Calculated properties

[r²SCAN] (110)_bcc//(111)_fcc Mo/Ir interphase boundary, lowest-energy of 3 small configurations, bottom to top, 14:15 surface-cell matching, strain up to 1.1%, close-packed rows rotated 11° between crystals, ~25% of atoms randomly swapped between the two interface planes (remark: the mixing is imposed, and needn't be stable): shortest Mo-Ir distance (between the lower Mo and the upper Ir) = 2.43 Å